First-principles data

Compound & Case & Functional & Remark & Result \\
\hline
Ta(NMe2)5 adsorbed on chlorinated rutile TiO2(110), with 2.6 terminal Cl and 2.6 bridging Cl per nm² & molecular adsorption, coverage 0.87 nm⁻² & r2SCAN+rVV10 & the gap nearly closes, so it's sensitive to the cell and method & shortest bond from adsorbate Ta to surface Cl 2.91 Å; largest change in Ta-N bond length on adsorption 0.106 Å; largest change in C-H bond length on adsorption 0.010 Å \\
TaCl$_5$ on a Si(100)-(2×1) slab whose dimer atoms each carry one Cl & molecular adsorption, coverage 0.85 nm⁻² & r2SCAN+rVV10 & - & shortest bond from adsorbate Ta to surface Cl 3.24 Å; largest change in Ta-Cl bond length on adsorption 0.048 Å \\